We ran DFT-HSE06 on N on O's site near the interface of amorphous HfO2 on amorphous InGaZn4O7 (4.0 Å into the amorphous InGaZn4O7 from interface 2, at a site bonded to 1 Ga + 2 Zn) (remark: one site in one model; a metastable level; the glass itself may hold the carrier; not converged with the cell's size; this method missed its lab check; includes rebonding) and found that its vertical level above valence band of amorphous InGaZn4O7 (charge +3 to +2) is 2.74 eV, its relaxation energy after the vertical transition (charge +3 to +2) is 1.77 eV and its mass-weighted displacement ΔQ between the charge states (+3/+2) is 11.6 amu^½ Å.